First-principles data

alpha-Al2O3, (Hf_{Al}–C_{Al}) defect complex, charge +1, spin 1/2, about C3 symmetry, nucleus: O with 1 C at 1.39 Å and 3 Al at 1.96 to 2.21 Å, 1.39 Å from the atom with the most spin, mean of 3 alike; hybrid DFT (HSE06) (remark: this charge is never the stable one); ¹⁷O A-tensor eigenvalue of smallest magnitude: -22.1 MHz; oxygen-17 hyperfine interaction tensor eigenvalue with the middle absolute value: -24.5 MHz; principal component of A(¹⁷O) with the largest absolute value: -61.3 MHz; core correction A_1c to the ¹⁷O Fermi-contact hyperfine coupling: 7.18 MHz